Simulation summary

At the DFT-PBE level, the (11-20) NiPd2IrSi2 surface [P3m1] (film thickness 7.9 Å) (remark: doubtful: it includes the strain energy of another functional's geometry) shows a surface energy of 1.62 J/m². According to HSE06@PBE, the (11-20) Mg2AsI surface [R3m] (film thickness 8.8 Å) has an electron affinity of 3.47 eV. According to DFT-PBE, a neutral Te vacancy (next to 2 Bi and 1 Sb) in a sheet of BiSbSeTe2 (20-atom cell) (remark: doubtful) has an ionization potential of 4.88 eV. At the PBE+D3(BJ) level, HfTiMo2S4Te4 [P3m1] shows a density of 6.721 g/cm³, a mean distance to the nearest neighbour of 2.553 Å, a lattice constant a of 3.424 Å, a lattice constant c of 25.73 Å, a mean distance from Ti to its 3 nearest neighbours of 2.382 Å and a mean distance from Hf to its 3 nearest neighbours of 2.483 Å. According to DFT-PBEsol, the (0001) quartz-type germanium oxide surface (film thickness 9.6 Å) has an ionization potential of 8.28 eV. According to MACE-MPA-0 (machine-learned potential), Ga2NbScSb2 [Amm2] has an energy of formation of -0.32 eV per atom. At the r²SCAN+D3(BJ)-ATM level, Si2GeN4 [Imma] shows a highest zone-centre vibration of the computed cell of 938.3 cm⁻¹ and an energy of mixing from Ge3N4 and Si3N4 in the Fd-3m structure of 62.51 meV/atom. At the DFT-PBEsol level, a neutral Ge vacancy defect in SnGeO4 [Pmn21] (24-site supercell) shows a mean outward shift of the defect site's first shell of neighbours of 0.129 Å and a largest shift of a host atom of 0.311 Å. According to DFT-PBEsol, a (100)-oriented surface of AlSb (aluminum antimonide) [I-4m2] (film thickness 16.3 Å) has a computed band gap of 0.00 eV. Experiment gives bulk AlSb (F-43m) a band gap of 1.65 eV (indirect). At the PBE+D3(BJ) level, a neutral Si-on-Sn antisite (next to 4 Ge) in Sn2Si3Ge5 [Cm] (30-atom cell) shows a density of states within about 0.4 eV of the Fermi level of 0.065 states/eV per atom. According to DFT-PBE, a S-on-Cl substitution in LaCsAsCl [R3m] (substituted fraction x = 1/7) (remark: doubtful: the moment doesn't fit the electron count, so bands are partly filled on this k-mesh) has a net spin moment of the cell of 0.895 μB and a largest spin moment on one atom of 0.047 μB. According to DFT-PBE, the (101) TlNi2Se2 surface [I4/mmm] (film thickness 11.0 Å) has a density of states within about 0.2 eV of the Fermi level of 0.832 states/eV per atom.